{"formula": "Nb4W5Mo", "sg": "P4/mmm, #123", "xc": "PBEsol", "calculated energy band gap [eV]": 0.00}
{"formula": "SnZrBr6", "sg": "C2/m, #12", "case": "sheet, N = 2 layers", "xc": "MGGAC", "remark": "doubtful", "effective mass of electrons [m₀]": 0.80}
{"formula": "Sb4Te3", "sg": "R-3m, #166", "case": "Cr_Sb defect (3-fold site), 1 of 16 replaced", "xc": "LDA", "total spin moment per cell [μB]": 3.06, "maximum atom-resolved spin moment [μB]": 3.416}
{"formula": "ZrCuSn", "sg": "P-6m2, #187", "case": "(11-20) surface, t_film = 8.8 Å", "xc": "HISS", "workfunction [eV]": 4.34}